Calculated properties

Task: estimate the LAK ΔSCF on r2SCAN geometries result for an In atom (with a share of the trapped electrons; neighbours O at 2.13, 2.14, 2.14 and 2.32 Å; nearest metal Ga at 2.61 Å; 4.18 Å from the defect) at interstitial H (charge -1; as a hydroxyl; nearest metals Zn at 2.3 Å, Ga at 2.3 Å, Zn at 2.6 Å, Zn at 2.7 Å and In at 2.7 Å) in a-In–Ga–Zn–O with cation ratio In:Ga:Zn = 4:2:3 (remark: not checked against measurements; a learned potential made the glass; metals trap two of the electrons, and in HSE06 such forms are almost never as stable as charge +1; without the cell's charged background, about 0.2 eV higher per unit of positive charge).
Answer: XPS chemical shift ΔEb of the In 3d level relative to its mean in the defect-free film -0.49 eV

Task: estimate the scalar-relativistic r2SCAN result for the Si + Ca system (two neutral atoms in free space) (lowest-energy state found, μ > 0 for Ca(δ+) polarity).
Answer: μ at 0.45 Å separation 1.45 D, μ at 0.5 Å separation 1.62 D, μ at 0.6 Å separation 2.19 D, μ at 0.7 Å separation 2.42 D, μ at 0.8 Å separation 4.15 D and μ at 0.9 Å separation 3.34 D